Calculated properties

Within PBEsol, α-IrLi2O3(010) in C2/m, no. 12 (thickness t = 4.2 Å) is found to have an E_surf of 2.62 J m-2.